Simulation summary

H-terminated AlN(0001), reaction InCH3(g) + H* → InH(CH3)* (insertion in a surface bond) at a surface Al atom, three-quarters of the surface atoms H-terminated, A = 1.00 nm² per cell
functional: rev-vdW-DF2//r2SCAN+rVV10
remark: not checked against measurements
energy of adsorption before reaction, with negative values for bound states: -2.38 eV

Ti diffusion along the coincidence interface of Cu(111) with bcc Ta(110), commensurate 14:10 supercell, rotated 10.2°, with Ta strained 3.1%/-2.7%
functional: r²SCAN
remark: this method missed its lab check; an idealized interface
migration energy of the Ti–vacancy pair on Cu sites along [-101]: 1.15 eV
migration energy of the Ti–vacancy pair on Cu sites along [1-21]: 1.15 eV

amorphous In-Ga oxide (In:Ga = 2:1), Ga atom (bonded to 5 O; 3.46 Å from the defect) at an O vacancy holding one H (charge -1; as H on metal; the missing O was bonded to 2 In and 2 Ga; nearest metals In at 1.9 Å, Ga at 1.9 Å, Ga at 2.1 Å, In at 2.6 Å and Ga at 3.5 Å)
functional: r²SCAN
remark: not checked against measurements; a learned potential made the glass; metals trap two of the electrons, and in HSE06 such forms are almost never as stable as charge +1; without the cell's charged background, about 0.2 eV higher per unit of positive charge; with the core hole its sign may differ
ΔEB(Ga 1s, initial state) with respect to the pristine-film Ga average: -0.16 eV
initial-state contribution to the Ga 1s binding energy shift, referenced to the same atom with no defect present: -0.08 eV

single Mn atom adsorbed at a close-packed step of Ir(100)
functional: transition-state theory on RPBE with r2SCAN+rVV10's prefactor
remark: the same calculation in r2SCAN+rVV10 missed its lab check on barriers
downhill hop rate across the step edge, per path, 25 °C: 0.00016 s⁻¹
downhill hop rate across the step edge, per path, 100 °C: 0.32 s⁻¹
downhill hop rate across the step edge, per path, 250 °C: 1800 s⁻¹
downhill hop rate across the step edge, per path, 400 °C: 220000 s⁻¹